Simulation summary

Formula; Space group; Method; CIELAB lightness; Colour parameter a*; b*; Chroma in the CIE L*a*b* colour space
monoclinic Ba3InBi; C2/m, monoclinic; r²SCAN+rVV10; 69; 0.00; 0.00; 0.00
tetragonal Ca2PdPt3As4; P-4m2, tetragonal; r²SCAN; 75; 7; 16; 18
cubic AuInGa; F-43m, cubic; r²SCAN; 87; -3; -8; 9
tetragonal Y2Fe2Al; P4/mbm, tetragonal; r²SCAN; 79; 1; 1; 1